{"compound": "MnRb₂Cl₄", "space_group": "I4/mmm", "method": "r2SCAN+rVV10, averaged at 300 K", "average hole effective mass [m_e]": 5.81}
{"compound": "BiInSe2", "space_group": "P4/mmm", "method": "r2SCAN+rVV10", "total magnetic moment per atom [Bohr magnetons per atom]": 0.00}
{"compound": "Ca₂H₃I", "space_group": "P3̄m1", "method": "r2SCAN+rVV10", "mass density [g/cm^3]": 3.54, "E_compound − E_competing phases [meV per atom]": 26, "E_coh per atom [eV atom⁻¹]": 3.12}
{"compound": "PtIrLi₂", "space_group": "Imm2", "method": "PBEsol", "phonon-limited resistivity along the most conductive direction at 300 K [μΩ cm]": 4.81, "electrical resistivity anisotropy ratio (max/min)": 66.45, "ρ(300 K) for 8 nm × 8 nm wire [μΩ cm]": 7.4}
{"compound": "Ti₂ZnCaO₆", "space_group": "P4₂mc", "method": "r2SCAN", "total magnetic moment per atom [Bohr magnetons per atom]": 0.00}
{"compound": "UAgLi₂O₄", "space_group": "I4/mmm", "method": "r2SCAN+U", "volume per atom [Å^3/atom]": 12.1}
{"compound": "AgSr₂LiAs₂", "space_group": "P6̄m2", "method": "r2SCAN+rVV10", "total magnetic moment per atom [Bohr magnetons per atom]": 0.00}
{"compound": "BiSbSe₃", "space_group": "Pmn2₁", "method": "HSE06", "theoretical lowest direct bandgap [eV]": 0.80}